Crystal & Symmetry & System & Theory & Remark & Result \\
\hline
cubic CsLi2Sb & Fm-3m, #225 & - & r²SCAN & - & formation energy -0.44 eV per atom \\
B2 NiAl & Pm-3m & +2% uniaxial strain along [111], other dimensions held & GGA-PBEsol & - & mean nearest-neighbour distance 2.485 Å; shortest Ni–neighbor distance in the first coordination shell 2.485 Å; maximum distance from Ni to its first-shell neighbors 2.529 Å \\
hexagonal K2N2TeZn3 & P6/mmm, #191 & pressurized to 1 GPa & LDA & - & V/N 23.0 Å3/atom \\
MgCNi3 & Pm-3m & - & LAK & - & D(E) averaged from about 0.2 eV below to about 0.2 eV above E_F 0.876 states/eV per atom \\
orthorhombic GeO6Si2 & C222, #21 & at the lattice parameters of SnSi2O6 & HSE & - & calculated bandgap 5.37 eV \\
tetragonal Co3MoRu3Ti & P4mm, #99 & - & WC & - & calculated bandgap 0.00 eV \\
tetragonal ordered Ge0.5Si0.5O2 & I-4m2, #119 & - & GGA-PBE & - & m_e* 0.37 m_0 \\
tetragonal AlBi2O6Sc & P4/mmm, #123 & - & revTPSS & doubtful & hole eff. mass (directional harmonic avg.) 1.387 m_0 \\